Simulation summary

Crystal, Symmetry, Case, Theory, Result
CaIn2SiO6, Cc, (001)-plane biaxial strain: -2.4%, PBEsol, elastic strain energy 7.819 meV atom⁻¹; average of the two in-plane principal stresses (tension taken as positive) -3.964 GPa
La4Ag2PbGa, R-3m, +3.6% axial strain in the [11-20] direction, MACE-MPA-0 (machine-learned potential), "elastic strain energy 5.341 meV atom⁻¹; uniaxial stress (+ tensile, − compressive) 1.691 GPa"
r-boron nitride, R3m, sheared by +3% between the [1-100] and [11-20] axes, rVV10, elastic strain energy 8.662 meV atom⁻¹; shear stress τ 10.26 GPa
Fe5Co2Pt2Ni, P4mm, (100)-plane biaxial strain: -1.2%, SevenNet-l3i5 (machine-learned potential), elastic strain energy 1.652 meV atom⁻¹; average of the two in-plane principal stresses (tension taken as positive) -1.668 GPa